We ran hybrid DFT (HSE06) on actinium sesquioxide (Ac2O3) [P-3m1, No. 164] and found that its lattice thermal conductivity along the most conductive direction at 300 K from the Boltzmann transport equation with HSE06 is 3.21 W/m-K.
When Ag3SnP7 [P21/m, No. 11] (temperature: 300, mass of: Ag, mass: 197.0) is calculated with Boltzmann equation in the hybrid HSE06, with Ag's mass set to 197, the wave-like tunneling fraction of κ_L at 300 K from the HSE06 Boltzmann transport equation with one element's atomic mass altered is 3.60 %, the relative contribution of four-phonon processes to the scattering of heat-carrying modes at 300 K, from the HSE06 Boltzmann transport equation with the atomic mass of one element modified is 9.2 %, the phonon mean free path at 50% cumulative lattice thermal conductivity at 300 K (BTE, HSE06, one element's mass changed) is 71.9 nm, the a-axis lattice thermal conductivity at 300 K (BTE, HSE06, atomic mass of one element modified) is 2.23 W/m-K, the HSE06 phonon thermal conductivity in the b direction at 300 K from Boltzmann transport theory with one element's mass artificially altered is 2.04 W/m-K and the HSE06 phonon thermal conductivity in the c direction at 300 K from the Boltzmann transport equation with the mass of one atomic species changed is 2.08 W/m-K.
When DyFe4Be [P6/mmm, No. 191] is calculated with DFT (r2SCAN) (remark: 4f moments left out), the magnetic moment is 1.44 μ_B/atom.
When Zn4OS3 [P-43m, No. 215] is calculated with hybrid DFT (HSE06), the lattice thermal conductivity along the a axis at 300 K from the Boltzmann transport equation with HSE06 is 21.12 W/m-K, the lattice thermal conductivity along the b axis at 300 K from the Boltzmann transport equation with HSE06 is 21.12 W/m-K, the lattice thermal conductivity along the c axis at 300 K (BTE, HSE06) is 21.12 W/m-K, the cutoff MFP giving half of the total lattice thermal conductivity at 300 K by the BTE with the HSE06 hybrid functional is 231.4 nm, the Tr(κ_L)/3 of the isotope-pure crystal at 300 K from the phonon Boltzmann equation with HSE06 is 21.99 W/m-K and the four-phonon scattering fraction for heat-carrying phonons at 300 K (BTE, HSE06) is 15.6 %.
When LiSrB3S6 [Cc] is calculated with DD-r2SCANH with spin-orbit coupling, the theoretical band-gap energy is 4.74 eV.
When Cu4HfTe4 [I-42m, No. 121] is calculated with HSEsol, the enthalpy of formation is -0.45 eV atom⁻¹.
When SrBi2O6(10-11) surface [P-31m, No. 162] is calculated with r2SCAN+rVV10, the surface energy per unit area is 0.92 J/m².
We ran r2SCAN+rVV10 on TiTaMo [Cm] (no spin) and found that its average volume per atom is 16.6 Å^3/atom.